r2SCAN+rVV10 run on polar Pca2₁ phase of ZrO₂ with 6.25 cat.% Lu and compensating vacancies on 1.56% of O sites, (111) film, +2% biaxial strain, one Zr₃₀Lu₂O₆₃ SQS finished: average Bader charge of Lu = 2.21 e, average Bader charge of Zr = 2.69 e, average Bader charge of O = -1.35 e
r2SCAN+rVV10 run on polar orthorhombic (Pca21) Hf0.5Zr0.5O2 with Lu on 6.25% of the cation sites and compensating vacancies on 1.56% of the O sites, (001) film at 0% biaxial strain, one quasi-random Hf15Zr15Lu2O63 cell finished: average Bader charge of Lu = 2.21 e, average Bader charge of Hf = 2.73 e, average Bader charge of Zr = 2.69 e, average Bader charge of O = -1.36 e
r2SCAN+rVV10 run on monoclinic ZrO₂, space group P21/c, with Lu on 12.5% and Nb on 12.5% of cation sites, fully relaxed, single Zr₂₄Lu₄Nb₄O₆₄ SQS finished: average Bader charge of Lu = 2.21 e, average Bader charge of Zr = 2.68 e, average Bader charge of Nb = 2.87 e, average Bader charge of O = -1.32 e
r2SCAN+rVV10 run on non-polar orthorhombic (Pbcn) Hf0.5Zr0.5O2 with Lu on 6.25% of the cation sites and Ta on 6.25% of the cation sites, stress-free, one quasi-random Hf14Zr14Lu2Ta2O64 cell finished: average Bader charge of Lu = 2.23 e, average Bader charge of Hf = 2.73 e, average Bader charge of Zr = 2.70 e, average Bader charge of Ta = 3.05 e, average Bader charge of O = -1.35 e